DFT results

crystal & symmetry & system & theory & remark & result \\
\hline
Si3GeC2 & Cmc21 & +0.5% uniaxial strain along [100] & r2SCAN & - & hole effective mass mh* harmonically averaged over directions 0.595 mₑ; total energy per atom referenced to zero strain 0.328 meV/atom; uniaxial stress (tension positive) 1.645 GPa \\
C20H16Cl4Cu4P4 & P-1 & - & r2SCAN+rVV10 & doubtful & hole effective mass mh* harmonically averaged over directions 5.773 mₑ \\